Computed values

Nb$_5$Ir (C2/m) was studied in DFT (r2SCAN), where its mean distance from the Nb site to its first shell of neighbours equals 2.985 Å.
Within rev-vdW-DF2, Nb3AsS6 (P21/m) is found to have a mean distance from the Nb site to its first shell of neighbours of 2.529 Å.
Within DFT (r2SCAN), Nb$_3$NiO$_8$ (Cm) is found to have a mean distance from the Nb site to its first shell of neighbours of 2.009 Å.